r2SCAN+rVV10 gives a surface O atom (bonded to 3 Hf; 3.2 Å below the adsorbate-free surface's top heavy atom; one of 2 alike) beside intact adsorbed Ta(NMe2)5 on fluorinated monoclinic HfO2(-111), with 18.3 F per nm² (coverage 0.76 per nm²) (remark: the surface is metastable, as it has a lower form; a bond of the surface opens) a smallest bond length d(O–Hf) of 2.03 Å and a largest bond length d(O–Hf) of 2.10 Å.